DFT results

HSE06 ΔSCF on r2SCAN+rVV10 geometries run on dried amorphous SiO2, with strained, exposed Si and 1.4 free OH per nm², Hf atom (bonded to 10 C and 2 Cl, and to O of the surface) of intact adsorbed HfCp2Cl2, coverage 0.69 per nm² (remark: its lab check passed, but had no case like this; one small patch, and a learned potential made the glass; the surface is metastable, as it has a lower form; its calibration, in a metal, may not carry over; less sure for a transition metal in a compound) finished: Hf 4f7/2 core ionization energy (relative to the vacuum level of the surface with no adsorbate, calibrated using one experimental peak) = 22.99 eV